First-principles data

compound & space group & theory & remark & CBM effective mass [m_e] \\
\hline
RbAlS$_{2}$ & C2/c, monoclinic & DFT (r2SCAN) & - & 0.34 \\
ordered Mg$_{0.25}$Cd$_{0.5}$Hg$_{0.25}$Te & P3m1, trigonal & DFT (PBEsol) & - & 0.04 \\
Ba$_{2}$PbBr$_{3}$I$_{3}$ & P$\bar{6}$2m, hexagonal & r²SCAN-L & - & 0.74 \\
Ga2SiTe & I-42d & DFT (r2SCAN) & doubtful & 0.17 \\
Bi$_{3}$InSb$_{2}$Te$_{9}$ & Cm, monoclinic & r²SCAN+D3(BJ) & - & 0.40 \\
Cd$_{6}$Zn$_{6}$S$_{9}$TeSe$_{2}$ & P31m, trigonal & DFT (r2SCAN) & - & 0.16 \\
SnZn$_{3}$S$_{4}$ & P$\bar{4}$3m, cubic & N12 & - & 0.38 \\
TlAsS$_{2}$ & P$\bar{1}$, triclinic & rev-vdW-DF2 & - & 0.32 \\